Compound & Symmetry & Case & Theory & Remark & Result \\
\hline
La3Pt4Zn4 & Immm, no. 71 & r²SCAN geometry, a < b < c setting & r2SCAN + Boltzmann transport with a constant mean free path & this method missed its lab check; the mean Hall coefficient's sign depends on the scattering that is assumed; the bands' parts of the mean Hall coefficient nearly cancel, so unequal scattering could change even its sign; so anisotropic that a polycrystal's value can lie far from the mean & ordinary Hall coefficient for B ∥ a and ωcτ ≪ 1 at 295 K (RH < 0 for electrons) 2.87 ×10⁻¹⁰ m³/C; weak-field ordinary Hall coefficient at 295 K with the magnetic field along the b axis -1.61 ×10⁻¹⁰ m³/C; ordinary Hall coefficient R0 in the low-field limit (T = 295 K, H ∥ c, negative for electrons) -1.94 ×10⁻¹⁰ m³/C; ordinary Hall coefficient R0 in the weak-field limit at 295 K, averaged over directions (negative for electron-like carriers) -0.227 ×10⁻¹⁰ m³/C \\
PdBe12 & I4/mmm, no. 139 & after r2SCAN structural relaxation & PBEsol + Boltzmann transport with a constant mean free path & the same calculation in r2SCAN missed its lab check; a component's sign depends on the scattering that is assumed & ordinary Hall coefficient for B ∥ a and ωcτ ≪ 1 at 295 K (RH < 0 for electrons) 4.36 ×10⁻¹⁰ m³/C; ordinary Hall coefficient R0 in the low-field limit (T = 295 K, H ∥ c, negative for electrons) 1.06 ×10⁻¹⁰ m³/C; ordinary Hall coefficient R0 in the weak-field limit at 295 K, averaged over directions (negative for electron-like carriers) 3.26 ×10⁻¹⁰ m³/C \\
KIn4 & I4/mmm & r2SCAN structure & r2SCAN + Boltzmann transport with a constant relaxation time & this method missed its lab check on Hall coefficients for a constant mean free path; the mean Hall coefficient's sign depends on the scattering that is assumed; so anisotropic that a polycrystal's value can lie far from the mean & ordinary Hall coefficient for B ∥ a and ωcτ ≪ 1 at 295 K (RH < 0 for electrons) -1.68 ×10⁻¹⁰ m³/C; ordinary Hall coefficient R0 in the low-field limit (T = 295 K, H ∥ c, negative for electrons) 1.47 ×10⁻¹⁰ m³/C; ordinary Hall coefficient R0 in the weak-field limit at 295 K, averaged over directions (negative for electron-like carriers) -0.633 ×10⁻¹⁰ m³/C \\
L12 Ni3Ge & - & after r2SCAN structural relaxation & LAK + Boltzmann transport with a constant relaxation time & the same calculation in r2SCAN missed its lab check on Hall coefficients for a constant mean free path; the mean Hall coefficient's sign depends on the scattering that is assumed & ordinary Hall effect (OHE) coefficient at 295 K (weak field, negative for electrons) -7.35 ×10⁻¹⁰ m³/C \\
NiPdGe & P4/nmm, no. 129 & after r2SCAN structural relaxation & r2SCAN + Boltzmann transport with a constant mean free path & this method missed its lab check; the mean Hall coefficient's sign depends on the scattering that is assumed & ordinary Hall coefficient for B ∥ a and ωcτ ≪ 1 at 295 K (RH < 0 for electrons) -7.47 ×10⁻¹⁰ m³/C; ordinary Hall coefficient R0 in the low-field limit (T = 295 K, H ∥ c, negative for electrons) -2.94 ×10⁻¹⁰ m³/C; ordinary Hall coefficient R0 in the weak-field limit at 295 K, averaged over directions (negative for electron-like carriers) -5.96 ×10⁻¹⁰ m³/C \\
Zr5ZnSn3 & P6_3/mcm, no. 193 & after r2SCAN structural relaxation & r2SCAN with spin–orbit coupling + Boltzmann transport with a constant mean free path & the same calculation in r2SCAN missed its lab check; so anisotropic that a polycrystal's value can lie far from the mean & ordinary Hall coefficient for B ∥ a and ωcτ ≪ 1 at 295 K (RH < 0 for electrons) -3.76 ×10⁻¹⁰ m³/C; ordinary Hall coefficient R0 in the low-field limit (T = 295 K, H ∥ c, negative for electrons) 13.4 ×10⁻¹⁰ m³/C; ordinary Hall coefficient R0 in the weak-field limit at 295 K, averaged over directions (negative for electron-like carriers) 1.95 ×10⁻¹⁰ m³/C \\
YZnSn & P6_3/mmc, no. 194 & after r2SCAN structural relaxation & r2SCAN + Boltzmann transport with a constant relaxation time & this method missed its lab check on Hall coefficients for a constant mean free path & ordinary Hall coefficient for B ∥ a and ωcτ ≪ 1 at 295 K (RH < 0 for electrons) -7.76 ×10⁻¹⁰ m³/C; ordinary Hall coefficient R0 in the low-field limit (T = 295 K, H ∥ c, negative for electrons) 8.95 ×10⁻¹⁰ m³/C; ordinary Hall coefficient R0 in the weak-field limit at 295 K, averaged over directions (negative for electron-like carriers) -2.19 ×10⁻¹⁰ m³/C \\
LuNiP & P6_3/mmc, no. 194 & after r2SCAN structural relaxation & LAK + Boltzmann transport with a constant mean free path & the same calculation in r2SCAN missed its lab check & ordinary Hall coefficient for B ∥ a and ωcτ ≪ 1 at 295 K (RH < 0 for electrons) -2.19 ×10⁻¹⁰ m³/C; ordinary Hall coefficient R0 in the low-field limit (T = 295 K, H ∥ c, negative for electrons) 8.45 ×10⁻¹⁰ m³/C; ordinary Hall coefficient R0 in the weak-field limit at 295 K, averaged over directions (negative for electron-like carriers) 1.35 ×10⁻¹⁰ m³/C \\
SrHg2Sn2 & C2/m, no. 12 & crystal structure from r²SCAN, cell edges b, c, a in order of increasing length & HSE06 + Boltzmann transport with a constant relaxation time & the same calculation in r2SCAN missed its lab check on Hall coefficients for a constant mean free path; a component's sign depends on the scattering that is assumed & ordinary Hall coefficient R0 in the weak-field limit at 295 K, averaged over directions (negative for electron-like carriers) -0.924 ×10⁻¹⁰ m³/C \\
Mg2Rh & I4/mmm, no. 139 & - & RPBE + Boltzmann transport with electron-phonon scattering & the same calculation in r2SCAN missed its lab check on Hall coefficients for a constant mean free path & ordinary Hall coefficient for B ∥ a and ωcτ ≪ 1 at 295 K (RH < 0 for electrons) 0.479 ×10⁻¹⁰ m³/C; ordinary Hall coefficient R0 in the low-field limit (T = 295 K, H ∥ c, negative for electrons) 3.01 ×10⁻¹⁰ m³/C; ordinary Hall coefficient R0 in the weak-field limit at 295 K, averaged over directions (negative for electron-like carriers) 1.32 ×10⁻¹⁰ m³/C; phonon-limited Hall mobility at 295 K from direction-averaged transport coefficients 20 cm2/V·s \\
SrNi2Al9 & P6/mmm, no. 191 & after r2SCAN structural relaxation & LAK + Boltzmann transport with a constant relaxation time & the same calculation in r2SCAN missed its lab check on Hall coefficients for a constant mean free path; the mean Hall coefficient's sign depends on the scattering that is assumed & ordinary Hall coefficient for B ∥ a and ωcτ ≪ 1 at 295 K (RH < 0 for electrons) 5.34 ×10⁻¹⁰ m³/C; ordinary Hall coefficient R0 in the low-field limit (T = 295 K, H ∥ c, negative for electrons) 0.836 ×10⁻¹⁰ m³/C; ordinary Hall coefficient R0 in the weak-field limit at 295 K, averaged over directions (negative for electron-like carriers) 3.84 ×10⁻¹⁰ m³/C \\
C14 MoBe2 & P63/mmc & r2SCAN structure & r2SCAN with spin–orbit coupling + Boltzmann transport with a constant relaxation time & the same calculation in r2SCAN missed its lab check on Hall coefficients for a constant mean free path; the mean Hall coefficient's sign depends on the scattering that is assumed & ordinary Hall coefficient for B ∥ a and ωcτ ≪ 1 at 295 K (RH < 0 for electrons) -3.04 ×10⁻¹⁰ m³/C; ordinary Hall coefficient R0 in the low-field limit (T = 295 K, H ∥ c, negative for electrons) 2.43 ×10⁻¹⁰ m³/C; ordinary Hall coefficient R0 in the weak-field limit at 295 K, averaged over directions (negative for electron-like carriers) -1.22 ×10⁻¹⁰ m³/C \\
trigonal SrGe2 & - & - & RPBE + Boltzmann transport with electron-phonon scattering & the same calculation in r2SCAN missed its lab check on Hall coefficients for a constant mean free path; so anisotropic that a polycrystal's value can lie far from the mean & ordinary Hall coefficient for B ∥ a and ωcτ ≪ 1 at 295 K (RH < 0 for electrons) 120 ×10⁻¹⁰ m³/C; ordinary Hall coefficient R0 in the low-field limit (T = 295 K, H ∥ c, negative for electrons) 111 ×10⁻¹⁰ m³/C; ordinary Hall coefficient R0 in the weak-field limit at 295 K, averaged over directions (negative for electron-like carriers) 117 ×10⁻¹⁰ m³/C; phonon-limited Hall mobility at 295 K from direction-averaged transport coefficients 160 cm2/V·s \\
V3B2 & P4/mbm, no. 127 & after r2SCAN structural relaxation & LAK + Boltzmann transport with a constant relaxation time & the same calculation in r2SCAN missed its lab check on Hall coefficients for a constant mean free path & ordinary Hall coefficient for B ∥ a and ωcτ ≪ 1 at 295 K (RH < 0 for electrons) 1.81 ×10⁻¹⁰ m³/C; ordinary Hall coefficient R0 in the low-field limit (T = 295 K, H ∥ c, negative for electrons) 3.81 ×10⁻¹⁰ m³/C; ordinary Hall coefficient R0 in the weak-field limit at 295 K, averaged over directions (negative for electron-like carriers) 2.47 ×10⁻¹⁰ m³/C \\
Zr2Ir & I4/mcm & r2SCAN structure & HSE06 + Boltzmann transport with a constant mean free path & the same calculation in r2SCAN missed its lab check; the lattice has imaginary phonons at 295 K in one or more functionals; the mean Hall coefficient's sign depends on the scattering that is assumed & ordinary Hall coefficient for B ∥ a and ωcτ ≪ 1 at 295 K (RH < 0 for electrons) 0.401 ×10⁻¹⁰ m³/C; ordinary Hall coefficient R0 in the low-field limit (T = 295 K, H ∥ c, negative for electrons) -2.15 ×10⁻¹⁰ m³/C; ordinary Hall coefficient R0 in the weak-field limit at 295 K, averaged over directions (negative for electron-like carriers) -0.448 ×10⁻¹⁰ m³/C \\
B27-TiB & - & crystal structure from r²SCAN, cell edges b, c, a in order of increasing length & r2SCAN + Boltzmann transport with a constant mean free path & this method missed its lab check; so anisotropic that a polycrystal's value can lie far from the mean & ordinary Hall coefficient for B ∥ a and ωcτ ≪ 1 at 295 K (RH < 0 for electrons) 0.245 ×10⁻¹⁰ m³/C; weak-field ordinary Hall coefficient at 295 K with the magnetic field along the b axis 1.92 ×10⁻¹⁰ m³/C; ordinary Hall coefficient R0 in the low-field limit (T = 295 K, H ∥ c, negative for electrons) 0.418 ×10⁻¹⁰ m³/C; ordinary Hall coefficient R0 in the weak-field limit at 295 K, averaged over directions (negative for electron-like carriers) 0.859 ×10⁻¹⁰ m³/C \\
LuAu3Al7 & R-3c, no. 167 & after r2SCAN structural relaxation & r2SCAN + Boltzmann transport with a constant mean free path & this method missed its lab check; so anisotropic that a polycrystal's value can lie far from the mean & ordinary Hall coefficient for B ∥ a and ωcτ ≪ 1 at 295 K (RH < 0 for electrons) 11.3 ×10⁻¹⁰ m³/C; ordinary Hall coefficient R0 in the low-field limit (T = 295 K, H ∥ c, negative for electrons) 5.15 ×10⁻¹⁰ m³/C; ordinary Hall coefficient R0 in the weak-field limit at 295 K, averaged over directions (negative for electron-like carriers) 9.26 ×10⁻¹⁰ m³/C \\
beta′-NbRu & - & after r2SCAN structural relaxation & r2SCAN with spin–orbit coupling + Boltzmann transport with a constant relaxation time & the same calculation in r2SCAN missed its lab check on Hall coefficients for a constant mean free path; the lattice has imaginary phonons at 295 K in one or more functionals; the mean Hall coefficient's sign depends on the scattering that is assumed & ordinary Hall coefficient for B ∥ a and ωcτ ≪ 1 at 295 K (RH < 0 for electrons) 0.380 ×10⁻¹⁰ m³/C; ordinary Hall coefficient R0 in the low-field limit (T = 295 K, H ∥ c, negative for electrons) 0.729 ×10⁻¹⁰ m³/C; ordinary Hall coefficient R0 in the weak-field limit at 295 K, averaged over directions (negative for electron-like carriers) 0.496 ×10⁻¹⁰ m³/C \\
Mo2GaC MAX phase & P6_3/mmc, no. 194 & after r2SCAN structural relaxation & LAK + Boltzmann transport with a constant mean free path & the same calculation in r2SCAN missed its lab check; the mean Hall coefficient's sign depends on the scattering that is assumed; so anisotropic that a polycrystal's value can lie far from the mean & ordinary Hall coefficient for B ∥ a and ωcτ ≪ 1 at 295 K (RH < 0 for electrons) -0.971 ×10⁻¹⁰ m³/C; ordinary Hall coefficient R0 in the low-field limit (T = 295 K, H ∥ c, negative for electrons) 0.208 ×10⁻¹⁰ m³/C; ordinary Hall coefficient R0 in the weak-field limit at 295 K, averaged over directions (negative for electron-like carriers) -0.578 ×10⁻¹⁰ m³/C \\
Zr2CuSi4 & Cmcm, no. 63 & r2SCAN-relaxed structure, c < a < b & LAK + Boltzmann transport with a constant mean free path & the same calculation in r2SCAN missed its lab check; a component's sign depends on the scattering that is assumed; so anisotropic that a polycrystal's value can lie far from the mean & ordinary Hall coefficient for B ∥ a and ωcτ ≪ 1 at 295 K (RH < 0 for electrons) 8.56 ×10⁻¹⁰ m³/C; weak-field ordinary Hall coefficient at 295 K with the magnetic field along the b axis 1.17 ×10⁻¹⁰ m³/C; ordinary Hall coefficient R0 in the low-field limit (T = 295 K, H ∥ c, negative for electrons) 11.6 ×10⁻¹⁰ m³/C; ordinary Hall coefficient R0 in the weak-field limit at 295 K, averaged over directions (negative for electron-like carriers) 7.10 ×10⁻¹⁰ m³/C \\
Heusler Ni2NbAl & - & after r2SCAN structural relaxation & HSE06 + Boltzmann transport with a constant mean free path & the same calculation in r2SCAN missed its lab check; the lattice has imaginary phonons at 295 K in one or more functionals & ordinary Hall effect (OHE) coefficient at 295 K (weak field, negative for electrons) 3.44 ×10⁻¹⁰ m³/C \\
Ta2V3Si & P6_3/mmc, no. 194 & after r2SCAN structural relaxation & HSE06 + Boltzmann transport with a constant relaxation time & the same calculation in r2SCAN missed its lab check on Hall coefficients for a constant mean free path & ordinary Hall coefficient for B ∥ a and ωcτ ≪ 1 at 295 K (RH < 0 for electrons) 6.29 ×10⁻¹⁰ m³/C; ordinary Hall coefficient R0 in the low-field limit (T = 295 K, H ∥ c, negative for electrons) -2.16 ×10⁻¹⁰ m³/C; ordinary Hall coefficient R0 in the weak-field limit at 295 K, averaged over directions (negative for electron-like carriers) 3.48 ×10⁻¹⁰ m³/C \\
B2 YAu & Pm-3m, no. 221 & after r2SCAN structural relaxation & r2SCAN + Boltzmann transport with a constant relaxation time & this method missed its lab check on Hall coefficients for a constant mean free path & ordinary Hall effect (OHE) coefficient at 295 K (weak field, negative for electrons) 0.530 ×10⁻¹⁰ m³/C \\
YCd3 & Cmcm & r2SCAN structure, axes c < a < b & LAK + Boltzmann transport with a constant mean free path & the same calculation in r2SCAN missed its lab check; the mean Hall coefficient's sign depends on the scattering that is assumed & ordinary Hall coefficient for B ∥ a and ωcτ ≪ 1 at 295 K (RH < 0 for electrons) -0.812 ×10⁻¹⁰ m³/C; weak-field ordinary Hall coefficient at 295 K with the magnetic field along the b axis -0.162 ×10⁻¹⁰ m³/C; ordinary Hall coefficient R0 in the low-field limit (T = 295 K, H ∥ c, negative for electrons) 4.31 ×10⁻¹⁰ m³/C; ordinary Hall coefficient R0 in the weak-field limit at 295 K, averaged over directions (negative for electron-like carriers) 1.11 ×10⁻¹⁰ m³/C \\
Lu5Au2Te2 & Cmce, no. 64 & crystal structure from r²SCAN, cell edges b, c, a in order of increasing length & LAK + Boltzmann transport with a constant relaxation time & the same calculation in r2SCAN missed its lab check on Hall coefficients for a constant mean free path; without dispersion, so weakly bound layers or chains may lie too far apart; so anisotropic that a polycrystal's value can lie far from the mean & ordinary Hall coefficient for B ∥ a and ωcτ ≪ 1 at 295 K (RH < 0 for electrons) 1.43 ×10⁻¹⁰ m³/C; weak-field ordinary Hall coefficient at 295 K with the magnetic field along the b axis -11.8 ×10⁻¹⁰ m³/C; ordinary Hall coefficient R0 in the low-field limit (T = 295 K, H ∥ c, negative for electrons) 12.7 ×10⁻¹⁰ m³/C; ordinary Hall coefficient R0 in the weak-field limit at 295 K, averaged over directions (negative for electron-like carriers) 0.750 ×10⁻¹⁰ m³/C \\
B2 ScRh & Pm-3m & r2SCAN structure & HSE06 + Boltzmann transport with a constant relaxation time & the same calculation in r2SCAN missed its lab check on Hall coefficients for a constant mean free path & ordinary Hall effect (OHE) coefficient at 295 K (weak field, negative for electrons) 4.28 ×10⁻¹⁰ m³/C \\
Al2NiSc & Cmcm, no. 63 & b > c > a & r2SCAN + Boltzmann transport with electron-phonon scattering & this method missed its lab check on Hall coefficients for a constant mean free path; so anisotropic that a polycrystal's value can lie far from the mean & ordinary Hall coefficient for B ∥ a and ωcτ ≪ 1 at 295 K (RH < 0 for electrons) -0.103 ×10⁻¹⁰ m³/C; weak-field ordinary Hall coefficient at 295 K with the magnetic field along the b axis 2.39 ×10⁻¹⁰ m³/C; ordinary Hall coefficient R0 in the low-field limit (T = 295 K, H ∥ c, negative for electrons) 2.33 ×10⁻¹⁰ m³/C; ordinary Hall coefficient R0 in the weak-field limit at 295 K, averaged over directions (negative for electron-like carriers) 1.54 ×10⁻¹⁰ m³/C; phonon-limited Hall mobility at 295 K from direction-averaged transport coefficients 9.1 cm2/V·s \\
HfOsP & P-62m, no. 189 & after r2SCAN structural relaxation & HSE06 + Boltzmann transport with a constant mean free path & the same calculation in r2SCAN missed its lab check; a component's sign depends on the scattering that is assumed; so anisotropic that a polycrystal's value can lie far from the mean & ordinary Hall coefficient for B ∥ a and ωcτ ≪ 1 at 295 K (RH < 0 for electrons) 0.325 ×10⁻¹⁰ m³/C; ordinary Hall coefficient R0 in the low-field limit (T = 295 K, H ∥ c, negative for electrons) 18.0 ×10⁻¹⁰ m³/C; ordinary Hall coefficient R0 in the weak-field limit at 295 K, averaged over directions (negative for electron-like carriers) 6.23 ×10⁻¹⁰ m³/C \\
bcc Nb & - & after r2SCAN structural relaxation & HSE06 + Boltzmann transport with a constant relaxation time & the same calculation in r2SCAN missed its lab check on Hall coefficients for a constant mean free path & ordinary Hall effect (OHE) coefficient at 295 K (weak field, negative for electrons) 0.816 ×10⁻¹⁰ m³/C \\
triclinic IrTe2 & - & r²SCAN geometry, a < b < c setting & HSE06 + Boltzmann transport with a constant mean free path & the same calculation in r2SCAN missed its lab check; without dispersion, so weakly bound layers or chains may lie too far apart; the mean Hall coefficient's sign depends on the scattering that is assumed; so anisotropic that a polycrystal's value can lie far from the mean & ordinary Hall coefficient R0 in the weak-field limit at 295 K, averaged over directions (negative for electron-like carriers) 3.53 ×10⁻¹⁰ m³/C \\
K2SrIn7 & Cmcm & r2SCAN structure, axes a < b < c & HSE06 + Boltzmann transport with a constant relaxation time & the same calculation in r2SCAN missed its lab check on Hall coefficients for a constant mean free path & ordinary Hall coefficient for B ∥ a and ωcτ ≪ 1 at 295 K (RH < 0 for electrons) -5.18 ×10⁻¹⁰ m³/C; weak-field ordinary Hall coefficient at 295 K with the magnetic field along the b axis 13.1 ×10⁻¹⁰ m³/C; ordinary Hall coefficient R0 in the low-field limit (T = 295 K, H ∥ c, negative for electrons) 16.0 ×10⁻¹⁰ m³/C; ordinary Hall coefficient R0 in the weak-field limit at 295 K, averaged over directions (negative for electron-like carriers) 7.96 ×10⁻¹⁰ m³/C \\
SrPtIn4 & Cmcm, no. 63 & after r2SCAN structural relaxation, unit cell with a < c < b & r2SCAN with spin–orbit coupling + Boltzmann transport with a constant mean free path & the same calculation in r2SCAN missed its lab check; a component's sign depends on the scattering that is assumed & ordinary Hall coefficient for B ∥ a and ωcτ ≪ 1 at 295 K (RH < 0 for electrons) -0.624 ×10⁻¹⁰ m³/C; weak-field ordinary Hall coefficient at 295 K with the magnetic field along the b axis -0.036 ×10⁻¹⁰ m³/C; ordinary Hall coefficient R0 in the low-field limit (T = 295 K, H ∥ c, negative for electrons) 2.00 ×10⁻¹⁰ m³/C; ordinary Hall coefficient R0 in the weak-field limit at 295 K, averaged over directions (negative for electron-like carriers) 0.446 ×10⁻¹⁰ m³/C \\